Q: What does r2SCAN+rVV10 give for bis(cyclopentadienyl)dimethylhafnium adsorbed on bare Pt(111) (1.07 nm² cell) (remark: a lower, reacted state exists; its electronic state is in doubt)?
A: The shortest distance from the molecule's Hf to the surface's Pt is 2.84 Å, the shortest distance from the molecule's C to the surface's Pt is 2.09 Å, the elongation of the molecule's most stretched Hf-C bond on adsorption is 18 % and the net Bader charge of the adsorbed molecule is 0.80 e.